The reaction Ge2H6 → GeH3* + GeH3* on Ge(100)-(2×1) with two H per dimer, one on each dimer atom (in-plane cell area 1.28 nm²) was studied in r2SCAN+rVV10, where its length of the new Ge-Ge bond in the product (shorter of two) equals 2.41 Å and its length of the new Ge-Ge bond in the product (longer of two) equals 2.42 Å.